DFT results

Task: estimate the GGA-PBEsol result for Hg₅ZnS₂Te₄ (P3m1) (uniaxially strained by +1% along [1-100]).
Answer: ΔE vs. the undeformed cell 0.310 meV per atom and σ (uniaxial, tension positive) 0.377 GPa

Task: estimate the EAM (force field) result for TiPd₂Ag₄ (C2/m) (uniaxially strained by +0.5% along [010]) (remark: doubtful: it relaxed to a cell whose proportions differ from the given one's by over 8%).
Answer: ΔE vs. the undeformed cell 0.065 meV per atom and σ (uniaxial, tension positive) 0.254 GPa

Task: estimate the r2SCAN meta-GGA result for Hf₅Zn₃ (P4/mmm) (-1% biaxial strain parallel to (001)) (remark: doubtful).
Answer: ΔE vs. the undeformed cell 1.667 meV per atom

Task: estimate the OFR2 result for Hg3ZnS2Te2 (P3m1) (+2.4% biaxial strain in the (0001) plane, other dimensions held).
Answer: ΔE vs. the undeformed cell 10.23 meV per atom and average of the two in-plane principal stresses (tension taken as positive) 2.364 GPa

Q: What does HSE06 hybrid DFT give for Mg₄AuCu₂Al (C2/m) (sheared by +2.25% between the [100] and [010] axes) (remark: doubtful)?
A: The ΔE vs. the undeformed cell is 1.027 meV per atom and the shear stress is 0.820 GPa.

Q: What does SevenNet-l3i5 (machine-learned potential) give for VZrCN (R3m) (uniaxially strained by -0.5% along [0001])?
A: The ΔE vs. the undeformed cell is 0.298 meV per atom and the σ (uniaxial, tension positive) is -1.805 GPa.

Task: estimate the MACE-MPA-0 (machine-learned potential) result for RuIr (P-3m1) (-2% biaxial strain in the (0001) plane).
Answer: ΔE vs. the undeformed cell 31.30 meV per atom and average of the two in-plane principal stresses (tension taken as positive) -18.60 GPa

Q: What does r2SCAN meta-GGA give for rhombohedral BaBiO₃ (sheared by +2.4% between the [0001] and [11-20] axes) (remark: doubtful: the cells may differ in a second way, such as a distortion that only some of them made, so their differences needn't come from the stated change)?
A: The ΔE vs. the undeformed cell is 0.425 meV per atom.